NdNi2Si2 (I4/mmm), (112) surface, no spin by r2SCAN → surface energy γ 1.7 J m-2
Li2CuI3(100) slab (Cmc2_1, no. 36) by r²SCAN+rVV10 → surface energy γ 0.2 J m-2
ScRhTe(20-23) slab (P6_3mc, no. 186) by r2SCAN → surface energy γ 0.9 J m-2
LiMgAs (F-43m), (111) surface by r2SCAN (remark: may be polar) → surface energy γ 0.7 J m-2
CrCoB (Pnma), (111) surface by r2SCAN → surface energy γ 3.1 J m-2
Y3AlO6 (Pnma), (120) surface by r2SCAN → surface energy γ 1.4 J m-2
La2Pd2O7(211) slab (Fd-3m, no. 227) by r2SCAN → surface energy γ 1.4 J m-2
Se2O5 (P21/c), (101) surface by r²SCAN+rVV10 → surface energy γ 0.2 J m-2
Hf3SnO7(010) slab (Pca2_1, no. 29) by r2SCAN → surface energy γ 0.1 J m-2
Zr5Ir3Au7(110) slab (Imm2, no. 44) by r2SCAN → surface energy γ 1.3 J m-2
Ba3Th2Ge3(11-20) slab (P6_3/mcm, no. 193) by r²SCAN+rVV10 → surface energy γ 0.7 J m-2
ZnAlSbTe(11-20) slab (R3m, no. 160) by r²SCAN+rVV10 → surface energy γ 0.6 J m-2
ZnBeTe2 (Pna21), (100) surface by r2SCAN → surface energy γ 0.3 J m-2
Li3Ta8Os3Ir5Sn5Ge3(013) slab (Pmm2, no. 25) by r2SCAN (remark: may be polar) → surface energy γ 2.2 J m-2
HfRe(310) slab (Pm-3m, no. 221) by PBEsol → surface energy γ 3.0 J m-2
ReGeSb(110) slab (P4/nmm, no. 129) by PBEsol (remark: perhaps lowered by a distortion) → surface energy γ 0.8 J m-2
YAcO3(110) slab (Pnma, no. 62) by r2SCAN → surface energy γ 1.3 J m-2
AgIn(CO3)2(10-17) slab (R-3, no. 148) by r²SCAN+rVV10 → surface energy γ 0.7 J m-2
Ta2WRe4Al(314) slab (I4/mmm, no. 139) by r2SCAN → surface energy γ 3.4 J m-2
gallium nitride(111) slab (Pm-3n, no. 223) by r2SCAN → surface energy γ 1.3 J m-2
SiB12C2(110) slab (Cm, no. 8) by r2SCAN (remark: may be polar) → surface energy γ 3.2 J m-2
CrB-type nickel monoboride(110) slab, spin polarization neglected by r2SCAN → surface energy γ 2.0 J m-2
Mg6Rh5Au(100) slab (Cmmm, no. 65) by r2SCAN → surface energy γ 1.6 J m-2
ScTi2GeN2(10-11) slab (P6_3mc, no. 186) by r2SCAN → surface energy γ 1.6 J m-2